Computed values

| compound | space group | theory | result |
|---|---|---|---|
| CuGaCl4 | Pna21 | r2SCAN | calculated band gap 2.35 eV |
| orthorhombic Hf3Rh2CuGaAl2 | #38 | r2SCAN | modulus of rigidity 78.0 GPa; elastic modulus 201 GPa; Poisson's ratio 0.29; D_calc 10.4 g/cc; bulk modulus (K) 161 GPa; universal anisotropic index 0.60 |
| tetragonal VMo8 intermetallic | #139 | r2SCAN | real part ε1 of the complex permittivity for 633 nm light -0.94; imaginary relative permittivity (2nk) at 633 nm 29 |
| tetragonal Ti2FeIr intermetallic | #123 | r2SCAN | Fermi-level density of states g(EF) in the presence of SOC 0.52 per eV per atom; spin-orbit-corrected cohesive energy E_coh 5.71 eV/atom |